Simulation summary

* MnZr4(PO4)6 in R-3: r²SCAN+U mean on site force constant (Mn) 84 N/m, mean on site force constant (Zr) 410 N/m, mean on site force constant (P) 1015 N/m, mean on site force constant (O) 351 N/m
* W2O3(PO4)2 in Pnma: DFT-r2SCAN mean on site force constant (W) 803 N/m, mean on site force constant (P) 986 N/m, mean on site force constant (O) 360 N/m
* CaMg3O4 in Pmmm: DFT-r2SCAN mean on site force constant (Ca) 242 N/m, mean on site force constant (Mg) 152 N/m, mean on site force constant (O) 171 N/m
* K2AuBi in Cmcm: r²SCAN+rVV10 mean on site force constant (K) 24 N/m, mean on site force constant (Au) 65 N/m, mean on site force constant (Bi) 90 N/m
* AgPtTeO6 in C2/c: DFT-r2SCAN mean on site force constant (Ag) 126 N/m, mean on site force constant (Pt) 698 N/m, mean on site force constant (Te) 589 N/m, mean on site force constant (O) 228 N/m
* Ag2ScInO4 in P-3m1: DFT-r2SCAN mean on site force constant (Ag) 127 N/m, mean on site force constant (Sc) 222 N/m, mean on site force constant (In) 283 N/m, mean on site force constant (O) 191 N/m
* ZnRhF7 in Imma: DFT-r2SCAN mean on site force constant (Zn) 185 N/m, mean on site force constant (Rh) 865 N/m, mean on site force constant (F) 155 N/m
* Zr5Sb4 in P6_3/mcm: DFT-r2SCAN mean on site force constant (Zr) 126 N/m, mean on site force constant (Sb) 143 N/m
* BiRhO3 in R3c: DFT-r2SCAN mean on site force constant (Bi) 160 N/m, mean on site force constant (Rh) 425 N/m, mean on site force constant (O) 177 N/m
* RaN2 in C2/c: DFT-r2SCAN mean on site force constant (Ra) 91 N/m, mean on site force constant (N) 337 N/m
* ZnMnAlS4 in Imma: DFT-r2SCAN mean on site force constant (Zn) 99 N/m, mean on site force constant (Mn) 145 N/m, mean on site force constant (Al) 129 N/m, mean on site force constant (S) 133 N/m
* InCrO4 in Cmcm: r²SCAN+U mean on site force constant (In) 237 N/m, mean on site force constant (Cr) 703 N/m, mean on site force constant (O) 239 N/m
* ZnTi(BO3)2 in P2_1/c: DFT-r2SCAN mean on site force constant (Zn) 117 N/m, mean on site force constant (Ti) 339 N/m, mean on site force constant (B) 589 N/m, mean on site force constant (O) 331 N/m
* zinc pyroarsenate in C2/c: DFT-r2SCAN mean on site force constant (Zn) 158 N/m, mean on site force constant (As) 769 N/m, mean on site force constant (O) 278 N/m
* Cs2BaThS4 in P2/m: r²SCAN+rVV10 mean on site force constant (Cs) 30 N/m, mean on site force constant (Ba) 88 N/m, mean on site force constant (Th) 173 N/m, mean on site force constant (S) 75 N/m
* Sr3CoTi2O9 in P-3m1: r²SCAN+U mean on site force constant (Sr) 108 N/m, mean on site force constant (Co) 459 N/m, mean on site force constant (Ti) 297 N/m, mean on site force constant (O) 176 N/m
* RbZn(SO4)Cl in P2_1/c: DFT-r2SCAN mean on site force constant (Rb) 30 N/m, mean on site force constant (Zn) 174 N/m, mean on site force constant (S) 1236 N/m, mean on site force constant (Cl) 71 N/m, mean on site force constant (O) 367 N/m
* niobium(IV) diphosphate in P2_1: DFT-r2SCAN mean on site force constant (Nb) 438 N/m, mean on site force constant (P) 997 N/m, mean on site force constant (O) 365 N/m
* Cs2LiInCl6 in R-3m: r²SCAN+rVV10 mean on site force constant (Cs) 27 N/m, mean on site force constant (Li) 22 N/m, mean on site force constant (In) 174 N/m, mean on site force constant (Cl) 58 N/m
* Y4N2SeS2 in C2/m: DFT-r2SCAN mean on site force constant (Y) 184 N/m, mean on site force constant (N) 194 N/m, mean on site force constant (Se) 128 N/m, mean on site force constant (S) 96 N/m
* silicon(IV) selenide in P2_1/c: r²SCAN+rVV10 mean on site force constant (Si) 252 N/m, mean on site force constant (Se) 148 N/m
* BaNiF4 in Cmc21: r²SCAN+U mean on site force constant (Ba) 107 N/m, mean on site force constant (Ni) 236 N/m, mean on site force constant (F) 94 N/m
* ScAlIrO6 in P-31c: DFT-r2SCAN mean on site force constant (Sc) 166 N/m, mean on site force constant (Al) 288 N/m, mean on site force constant (Ir) 794 N/m, mean on site force constant (O) 241 N/m
* Rb5SiO4(OH) in C2/m: DFT-r2SCAN mean on site force constant (Rb) 47 N/m, mean on site force constant (H) 277 N/m, mean on site force constant (Si) 675 N/m, mean on site force constant (O) 229 N/m